Formula	System	Theory	Remark	Initial-state contribution to the O 1s binding energy shift from the average over O atoms in the defect-free film [eV]	Initial-state contribution to the O 1s binding energy shift, referenced to the same atom with no defect present [eV]
a-InGaZnO₄ obtained at a quenching rate of 270 K ps⁻¹	O atom (bonded to 1 Ga and 2 Zn; 3.19 Å from the defect) at an O vacancy (charge 0; the missing O was bonded to 2 In and 2 Zn; nearest metals In at 1.4 Å, Zn at 2.0 Å, Zn at 2.0 Å, Zn at 3.3 Å and Ga at 3.3 Å)	r2SCAN meta-GGA	not checked against measurements; a learned potential made the glass; the structure isn't a minimum in HSE06; includes a lasting rearrangement of the glass; with the core hole its sign may differ	-0.39	0.11